Crystal  Space group  System  Theory  Volume [Å³ per atom]
Cs₃CuO  P6₃/mmc  +0.5% uniaxial strain along [1-100]  PET-OMAD-S+D3(BJ) (machine-learned potential)  33.1